DFT results

Within r2SCAN meta-GGA, the (021) facet of lithium silver oxide (LiAg3O4) (space group Cmmm) is found to have an E_vac − EF of 5.92 eV.

Within r2SCAN meta-GGA, Al1 P1 S1 Zn1 (space group Pmm2) is found to have a cell volume per atom of 20.0 A^3/atom.

The (111) facet of intermetallic Hf3TaRu4 (space group P4/mmm) was studied in r2SCAN meta-GGA, where its γ_surf equals 2.48 J/m².

Within r2SCAN, harmonic, palladium cadmium hydride (Pd3CdH) (space group Pm-3m) (element: H) is found to have a minimum optical phonon frequency at q = 0 (r2SCAN, imaginary given as negative) of 124 cm⁻¹, a highest zone-centre mode frequency from r²SCAN, neglecting LO–TO splitting of 350 cm⁻¹, a lowest cell-doubling phonon frequency (r2SCAN, negative if imaginary) of 69 cm⁻¹, a wavenumber of the largest imaginary mode at the r²SCAN level (written as negative, 0 if absent) of 0 cm⁻¹, a highest frequency in the r²SCAN phonon dispersion of 452 cm⁻¹ and a phonon DOS centroid (r2SCAN) of 174 cm⁻¹.